Calculated properties

CaIn2O4 (space group Fd-3m) (-3.6% biaxial strain in the (001) plane) was studied in PBEsol, where its calculated minimum direct band gap equals 2.043 eV. When unstrained CaIn2O4 (Pnma) is measured, the band gap is 3.2 eV (powder, approximate, RuO2-loaded photocatalyst).